## GeHfSn2Si2N8 (space group Pm)
PBEsol results
enthalpy of mixing ΔH$_{mix}$ from the Pm end members GeSn$_3$Si$_2$N$_8$ and GeHf$_3$Si$_2$N$_8$: -6.689 meV atom⁻¹